Simulation summary

BSE on r²SCAN predicts that triclinic GaCCl6F [#2] (element: F) has an E_CBM − E_peak for the first F K-edge XANES peak (BSE) of 3.1 eV and a X-ray linear dichroism (XLD) at the fluorine K edge of 4.35 Mb. HSE06 predicts that tetragonal Ag2CuAsS4 [#121] has a theoretical direct band gap of 1.29 eV, a theoretical Eg^SOC of 1.27 eV, a ρ of 4.68 g/cm3 and an energy relative to competing phases of 39 meV per atom.